Calculations on gaseous ZnH(hmds) (name: (bis(trimethylsilyl)amido)hydridozinc) with G0W0@ωB97X-D3(BJ)//ωB97X-D3(BJ) (remark: not checked against measurements) yield an ionization energy of occupied level 14, counted from the highest, degenerate levels grouped of 15.0 eV, an ionization energy of occupied level 15, counted from the highest, degenerate levels grouped of 16.0 eV, an ionization energy of occupied level 16, counted from the highest, degenerate levels grouped of 17.1 eV, an ionization energy of occupied level 17, counted from the highest, degenerate levels grouped of 17.2 eV, an ionization energy of occupied level 18, counted from the highest, degenerate levels grouped of 17.2 eV and an ionization energy of occupied level 19, counted from the highest, degenerate levels grouped of 21.9 eV.